Computed values

Formula; Space group; Method; Conduction-band effective mass [m0]
Ba2AlTaO6; Fm-3m; TASK; 0.98
PbZn4Se2Te3; R3m, rhombohedral; DFT (r2SCAN); 0.77
NaIn2GaF6; Fm-3m; DFT (r2SCAN); 0.47
beryllium zinc tin arsenide BeZnSn2As4; I-42m, tetragonal; LMBJ; 0.15